Computed values

PBE+D4 predicts that a neutral Hg vacancy defect (Vac_Hg) (site 1 of 2) in trigonal CdHg2Se3 (#156) (supercell of 24 atoms) (remark: doubtful: the moment doesn't fit the electron count, so bands are partly filled on this k-mesh) has a net spin moment of the cell of 0.696 μB and a largest spin moment on one atom of 0.103 μB.
rSCAN gives neutral antisite Cl on the Sn sublattice (Cl_Sn) in vacancy-ordered double perovskite rubidium hexachlorostannate (supercell of 36 atoms) a net spin moment of the cell of 1 μB and a largest spin moment on one atom of 0.312 μB.
PBE+D3 predicts that C at the N position (C_N) in willemite-II silicon nitride (site fraction 1/16) has a net spin moment of the cell of 0.999 μB and a largest spin moment on one atom of 0.345 μB.
vdW-DF predicts that a neutral C interstitial in CuAlCr4S8 (F-43m) (28-atom cell) has a net spin moment of the cell of 22 μB and a largest spin moment on one atom of 2.877 μB.
PBEsol+D3(BJ) gives C at the N position (C_N) (site 2 of 2) in wurtzite-derived magnesium germanium nitride (site fraction 1/16) a net spin moment of the cell of 1 μB and a largest spin moment on one atom of 0.343 μB.
r2SCAN gives O at the P position (O_P) in rhombohedral BP (boron phosphide) (#160) (site fraction 1/25) a net spin moment of the cell of 0.999 μB and a largest spin moment on one atom of 0.033 μB.
rev-vdW-DF2 gives a neutral Cl-on-N antisite in ReNCl4 (I4) (24-atom cell) (remark: doubtful: the moment doesn't fit the electron count, so bands are partly filled on this k-mesh) a net spin moment of the cell of 1.691 μB and a largest spin moment on one atom of 0.525 μB.
LDA gives Cr substituting for Bi (site 1 of 2) in Bi2Se3 (Pnma) (12.5% Cr) a net spin moment of the cell of 3 μB and a largest spin moment on one atom of 3.106 μB.
PBEsol predicts that P at the O position (P_O) (site 4 of 4) in orthorhombic KLaTi2O6 (#25) (site fraction 1/24) has a net spin moment of the cell of 1 μB and a largest spin moment on one atom of 0.290 μB.
PBE predicts that neutral antisite Ru on the Ir sublattice (Ru_Ir) (site 2 of 2) in orthorhombic TiRuIr2O8 (#47) (supercell of 24 atoms) (remark: doubtful) has a net spin moment of the cell of 0.788 μB.
PBE+D3(BJ) gives a neutral Li vacancy (6-fold site) in Li3As (P6/mmm) (32-atom cell) (remark: doubtful: the moment doesn't fit the electron count, so bands are partly filled on this k-mesh) a net spin moment of the cell of 0.528 μB and a largest spin moment on one atom of 0.051 μB.
WC gives O at the N position (O_N) (site 2 of 4) in trigonal TiMoN2 (#156) (25% O doping) (remark: doubtful) a net spin moment of the cell of 0.001 μB.
PBEsol predicts that Sb at the Mg position (Sb_Mg) (site 2 of 3) in rhombohedral Mg3Al2O6 (#160) (site fraction 1/12) has a net spin moment of the cell of 1 μB and a largest spin moment on one atom of 0.195 μB.
PBEsol gives neutral interstitial H (H_i) in tetragonal K2MnF4 (potassium tetrafluoromanganate(II)) (#139) (supercell of 28 atoms) a net spin moment of the cell of 1 μB and a largest spin moment on one atom of 4.053 μB.
PBEsol predicts that Se substituting for Sb in Al4P2AsSb (R3m) (1 in 4) (remark: doubtful) has a net spin moment of the cell of 0.001 μB and a largest spin moment on one atom of 0.000 μB.
PBE predicts that a neutral Si vacancy defect (Vac_Si) in monoclinic GeSiO4 (#4) (supercell of 24 atoms) has a net spin moment of the cell of 3.999 μB and a largest spin moment on one atom of 0.777 μB.